First-principles data

Within RPBE ΔSCF on r²SCAN+rVV10 geometries, a surface Ti atom (bonded to 5 N, and to Cl of the adsorbate; 0.1 Å below the adsorbate-free surface's top heavy atom; one of 3 alike) beside reacted Si(nPr)Cl3 (split into C3H7Cl2Si (on Ti) and Cl (on Ti)) on bare, unpassivated (100) TiN (coverage = 0.86/nm2) (remark: its lab check passed, but had no case like this; its calibration, in a metal, may not carry over; other products may be lower) is found to have a core-level Ti 2p3/2 binding energy (from the Fermi level, calibrated to one measured line) of 454.95 eV.
A surface Ti atom (bonded to 7 Si, and to N of the adsorbate; level with the adsorbate-free surface's top heavy atom) beside intact adsorbed N2O on bare TiSi2 (001) substrate (C54 phase) (coverage = 0.64/nm2) was studied in r²SCAN ΔSCF on r²SCAN+rVV10 geometries (remark: its lab check passed, but had no case like this; the thin slab distorts; the surface is metastable, as it has a lower form; its calibration, in a metal, may not carry over; at best metastable, as a reacted form is lower), where its core-level Ti 2p3/2 binding energy (from the Fermi level, calibrated to one measured line) equals 453.89 eV.
Within r²SCAN ΔSCF, a Ti atom (bonded to 1 O at 1.96 Å and 5 N at 2.07 to 2.16 Å; 2.0 Å from the defect's centre; in the electrode's outer plane) at an O vacancy (2.0 Å into the monoclinic HfO2(010) from the electrode's outer plane) in a stack of O-enriched TiN(001)/monoclinic HfO2(010)/TiN(001) heterostructure (O excess of 3.7 nm⁻²) (remark: atoms' shifts narrowly missed their lab check; one small model of the interface; includes a wider rearrangement of the stack; atoms move off their sites; the defect has rebonded away from its first site) is found to have a core-level Ti 2p3/2 binding energy (from the Fermi level, calibrated to one measured line) of 455.53 eV and a core-level Ti 2p binding-energy shift (relative to the mean line inside the electrode without the defect) of 0.57 eV.
A Ti atom (bonded to 1 O at 2.00 Å and 5 N at 2.08 to 2.28 Å; in the electrode's outer plane) in a stack of amorphous SiO2 between TiN(001) electrodes with 1.7 more O per nm² was studied in PBEsol ΔSCF on r²SCAN geometries (remark: atoms' shifts narrowly missed their lab check; one small model of the interface), where its core-level Ti 2p3/2 binding energy (from the Fermi level, calibrated to one measured line) equals 456.21 eV, its core-level Ti 2p binding-energy shift (relative to the mean line inside the electrode) equals 0.67 eV, its initial-state part of the Ti 2p shift (relative to the mean line inside the electrode) equals 0.77 eV and its final-state (screening) part of the Ti 2p shift (relative to the mean line inside the electrode) equals -0.10 eV.
Within r²SCAN ΔSCF, a Ti atom (bonded to 3 N at 2.05 to 2.10 Å, 1 O at 2.31 Å and 1 Zr at 3.46 Å; in the electrode's outer plane that the polarization points towards) in a stack of TiN(111)/o-Hf0.5Zr0.5O2/TiN(111) capacitor (remark: atoms' shifts narrowly missed their lab check; one small model of the interface; the stack's own moments are left out) is found to have a core-level Ti 2p3/2 binding energy (from the Fermi level, calibrated to one measured line) of 454.51 eV and a core-level Ti 2p binding-energy shift (relative to the mean line inside the electrode) of -0.61 eV.
Within PBEsol ΔSCF on r²SCAN+rVV10 geometries, a Ti atom (in C6H18N3Ti; bonded to 3 N, and to O of the surface) of the adsorbed product of the step O-H* + Ti(NMe2)4 → O-Ti(NMe2)3* + HNMe2 on hydroxylated anatase TiO2(001) surface (4.7 terminal OH/nm²) (coverage = 0.78/nm2) (remark: its lab check passed, but had no case like this; the real surface's full reconstruction is left out; its calibration, in a metal, may not carry over; the product may have lower forms; less sure for a transition metal in a compound) is found to have a core-level Ti 2p3/2 binding energy (from the vacuum level of the adsorbate-free surface, calibrated to one measured line) of 460.72 eV.
Within r²SCAN ΔSCF, a Ti atom (bonded to 3 O at 1.92 to 2.08 Å and 4 N at 2.24 to 2.37 Å; bonded to the added O; 0.6 Å outside the electrode's outer plane) at interstitial O (1.7 Å into the amorphous ZrO2 from the electrode's outer plane) in a stack of amorphous ZrO2 layer between (001)-oriented TiN electrodes with an additional 5.2 oxygen atoms per square nanometre (remark: atoms' shifts narrowly missed their lab check; one small model of the interface; includes a wider rearrangement of the stack; atoms move off their sites) is found to have a core-level Ti 2p3/2 binding energy (from the Fermi level, calibrated to one measured line) of 456.46 eV and a core-level Ti 2p binding-energy shift (relative to the mean line inside the electrode without the defect) of 1.38 eV.
Within r²SCAN ΔSCF on r²SCAN+rVV10 geometries, a Ti atom (bonded to 4 N) of gaseous tetrakis(ethylmethylamido)titanium (Ti(NEtMe)4) (isolated molecule) (remark: its calibration, in a metal, may not carry over; less sure for a transition metal in a compound) is found to have a core-level Ti 2p3/2 binding energy (from the vacuum level, calibrated to one measured line) of 460.46 eV.